r2SCAN+rVV10 shifted to the HSE06 gap gives Rb2GeBr6 (Fm-3m) a long-wavelength refractive index of 1.95, an electronic contribution to the dielectric constant of 3.79, a real refractive index (589 nm) of 2.12, an optical absorption edge at 1 μm⁻¹ (direct transitions only) of 2.19 eV, a theoretical E_onset − Eg of 0.59 eV and an optical absorption edge at 10 μm⁻¹ (direct transitions only) of 3.10 eV.
r2SCAN shifted to the HSE06 gap predicts that Li4DySc3Se8 (R-3m) has a long-wavelength refractive index of 2.59, an electronic contribution to the dielectric constant of 6.71, a real refractive index (589 nm) of 2.84, a long-wavelength refractive-index anisotropy of 0.165, a double refraction for 589 nm light of 0.264 and an optical absorption edge at 1 μm⁻¹ (direct transitions only) of 2.94 eV.
r2SCAN+U shifted to the HSE06 gap predicts that Mg(VO)2(PO4)2 (C2/m) has a long-wavelength refractive index of 1.75, an electronic contribution to the dielectric constant of 3.05, a real refractive index (589 nm) of 1.77, a long-wavelength refractive-index anisotropy of 0.126, a double refraction for 589 nm light of 0.133 and a constringence of 42.
r2SCAN+rVV10 shifted to the HSE06 gap predicts that KCu2VBr8 (P-1) has a long-wavelength refractive index of 2.98, an electronic contribution to the dielectric constant of 8.86, a real refractive index (589 nm) of 1.94, a long-wavelength refractive-index anisotropy of 0.458, a double refraction for 589 nm light of 0.720 and an optical absorption edge at 1 μm⁻¹ (direct transitions only) of 0.63 eV.
r2SCAN+rVV10 shifted to the HSE06 gap gives SrCaMgSbAs (Cmc21) a long-wavelength refractive index of 2.90, an electronic contribution to the dielectric constant of 8.40, a real refractive index (589 nm) of 3.54, a long-wavelength refractive-index anisotropy of 0.046, a double refraction for 589 nm light of 0.140 and an optical absorption edge at 1 μm⁻¹ (direct transitions only) of 1.69 eV.
r2SCAN+U shifted to the HSE06 gap gives Ac4NiAl3O12 (I4/mmm) a long-wavelength refractive index of 2.14, an electronic contribution to the dielectric constant of 4.60, a real refractive index (589 nm) of 2.60, a long-wavelength refractive-index anisotropy of 0.171, a double refraction for 589 nm light of 0.397 and an optical absorption edge at 1 μm⁻¹ (direct transitions only) of 2.09 eV.
r2SCAN shifted to the HSE06 gap predicts that K2U2O7 (P21/c) has a long-wavelength refractive index of 1.92, an electronic contribution to the dielectric constant of 3.67, a real refractive index (589 nm) of 1.97, a long-wavelength refractive-index anisotropy of 0.072, a double refraction for 589 nm light of 0.054 and a constringence of 23.
r2SCAN shifted to the HSE06 gap gives CdAl2SeS3 (P1) a long-wavelength refractive index of 2.21, an electronic contribution to the dielectric constant of 4.90, a real refractive index (589 nm) of 2.30, a long-wavelength refractive-index anisotropy of 0.033, a double refraction for 589 nm light of 0.038 and a constringence of 19.